Computed values

formula & symmetry & system & functional & remark & unstable stacking fault energy (also relaxed sideways) [mJ/m²] \\
\hline
InAs & F-43m & slip by 1/2[1-10] on (110) & PBEsol on r2SCAN geometries & not checked against measurements & 935 \\